First-principles data

TM run on Ca4 Ge1 S5, (100)-oriented slab, ~9 Å thick, indexed on the ordered crystal's axes finished: ionization potential (IP) = 4.23 eV
r²SCAN+SOC run on Ca1 P1 Pt3 [Pm], neutral Pt monovacancy (9-fold site), pure-element reservoirs, 30-atom supercell (remark: doubtful: it includes the strain energy of another functional's geometry) finished: E_f = 1.14 eV
DFT (PBEsol) run on Ba1 Ca1 O6 Ta2 [P4/mmm], neutral F interstitial, pure-element reservoirs, 30-atom supercell finished: E_f = -1.99 eV
DFT-LDA run on Mo2 Ta3 [R-3m] finished: density of states within about 0.4 eV of the Fermi energy = 0.749 states/eV per atom
HSEsol run on C1 Cr1 N4 Ti4 [C2/m] (remark: not the ground state) finished: highest spin moment of any atom = 2.506 μ_B
DFT (PBEsol) run on Bi2 O6 Se1 [Ccce] finished: Debye temperature ΘD from the average sound velocity = 326.8 K
HSE06 hybrid DFT run on Sc3SiTe2 [C2/m], (010) surface, 12.0 Å film finished: density of states within about 0.2 eV of the Fermi energy = 0.476 states/eV per atom
DFT (PBEsol) run on Os2 Si2 Yb1 [I4/mmm], Ga-for-Si substitution, substitution level 1/10 finished: substitutional energy = 1.29 eV
r²SCAN+rVV10 run on (110) Mn5 Nb4 V1 surface [P4/mmm], d_slab = 6.3 Å (remark: doubtful) finished: surface energy = 2.45 J/m²
mBEEF run on Ag7 Au1 [Fm-3m] finished: density of states within about 0.4 eV of the Fermi energy = 0.261 states/eV per atom
optPBE-vdW run on Cs1 Ga1 Se2 [C2] finished: calculated largest energy gap near the Fermi level = 2.367 eV, calculated highest occupied to lowest unoccupied eigenvalue gap = 2.367 eV
BLYP run on Ba4 Ga1 [I4/m], neutral Ba monovacancy, periodic cell with 25 atoms finished: density of states within about 0.4 eV of the Fermi energy = 0.992 states/eV per atom
r²SCAN+D3(BJ) run on PbCdBr2I2 [C2/m], sheet, 1 layer finished: average electron effective mass = 0.73 m₀
r2SCAN meta-GGA run on (10-10) La2 Rh3 Zn1 surface [P6_3/mmc], d_slab = 14.5 Å finished: average nearest-neighbor distance = 2.713 angstrom, distance between the top and bottom atomic planes of the slab = 13.22 angstrom, minimum interatomic distance = 2.524 angstrom
DFT (PBEsol) run on PtAgO2 [P2/m], Pd substituting for Ag (site 2 of 2), 1 in 6 (remark: doubtful: it relaxed to a cell whose proportions differ from the given one's by over 8%) finished: substitutional energy = 0.70 eV
DFT-LDA run on S1 Se1 Sn4 Te2 [Pm] finished: calculated bandgap energy = 0.31 eV